Calculated properties

1. LaLuO3 perovskite, +2% biaxial strain in the (110) film plane, Pnma symmetry: HSE06 on r²SCAN+rVV10 geometries (remark: not checked against measurements; 4f levels left out) calculated band-gap energy 6.62 eV
2. Y-doped layered hexagonal AlN (33.3% of cation sites, layers held flat), in-plane lattice fixed to that of wurtzite (0001) at -2% biaxial strain, one Al32Y16N48 special quasirandom structure: r²SCAN+rVV10 (remark: the same calculation in HSE06 missed its lab check) calculated band-gap energy (counting any defect levels) 2.45 eV
3. parallel-aligned GaSe homobilayer with AbbA-BccB stacking order, compressed along the stacking direction at 4 GPa, stacking written bottom first, anions in caps: optB86b-vdW (remark: not checked against measurements) calculated band-gap energy 1.21 eV
4. polar orthorhombic (Pca21) Hf0.5Zr0.5O2 with Y on 3.12% of the cation sites and F on 1.56% of the anion sites, cell and ions relaxed to zero stress, single Zr16Hf15YO63F SQS cell: DFT-PBEsol (remark: not checked against measurements) calculated band-gap energy (counting any defect levels) 4.02 eV
5. HfO2 in the monoclinic P21/c structure, Ca content 3.12% of cation sites, oxygen-vacancy content 1.56% compensating and 3.12% uncompensated, per oxygen site, cell and ions relaxed to zero stress, single Hf31CaO61 SQS cell: DFT-PBEsol (remark: not checked against measurements; only r2SCAN+rVV10 found the lowest electronic state) calculated band-gap energy (counting any defect levels) 0.19 eV
6. Al-doped m-ZrO2 (P21/c, 6.25% cation substitution, 1.56% of O sites vacant for charge compensation, dopants filling successive cation planes normal to the polar-phase c axis), no external stress, supercell composition Zr30Al2O63: DFT-HSE06 (remark: not checked against measurements) calculated band-gap energy (counting any defect levels) 5.39 eV
7. tetragonal (P42/nmc) Hf0.5Zr0.5O2 co-doped with Gd on 6.25% and Ti on 3.12% of the cation sites, with compensating vacancies on 1.56% of the O sites, cell and ions relaxed to zero stress, single Zr15Hf14Gd2TiO63 SQS cell: DFT-r2SCAN (remark: not checked against measurements; 4f levels left out) calculated band-gap energy (counting any defect levels) 4.04 eV
8. (Mg, Nb)-codoped t-HfO2 (P42/nmc) with dopants on 3.12% and 6.25% of cation sites, respectively, cell and ions relaxed to zero stress, single Hf29Nb2MgO64 SQS cell: DFT-HSE06 (remark: not checked against measurements; the tetragonal cell is distorted, and is tetragonal only on average) calculated band-gap energy (counting any defect levels) 5.17 eV
9. antipolar orthorhombic (Pbca) Hf0.5Zr0.5O2 with Gd on 12.5% of the cation sites and compensating vacancies on 3.12% of the O sites, clamped to the polar phase's (001) plane at 0% biaxial strain, in its own lowest orientation, one quasi-random Hf14Zr14Gd4O62 cell: HSE06 on r²SCAN+rVV10 geometries (remark: not checked against measurements; 4f levels left out) calculated band-gap energy (counting any defect levels) 5.29 eV
10. SrTiO3 in the perovskite structure with 4 Na and 4 Ta substituting for Sr and Ti, respectively, per 8 f.u., one special quasirandom structure, stress-free, space group P1: DD-PBE0 on r²SCAN+rVV10 geometries (remark: not checked against measurements) calculated band-gap energy 3.84 eV
11. CaTiO3 in the perovskite structure with 2 Ba and 2 Zr substituting for Ca and Ti, respectively, per 8 f.u., single SQS, unstressed, space group Cc (No. 9): HSE06 on r²SCAN+rVV10 geometries (remark: not checked against measurements) calculated band-gap energy 4.22 eV
12. perovskite cell of 8 BaZrO3 units with 6 of its zirconium atoms replaced by tin, single stress-free SQS cell, P4/mmm: DD-PBE0 on r²SCAN+rVV10 geometries (remark: not checked against measurements) calculated band-gap energy 4.10 eV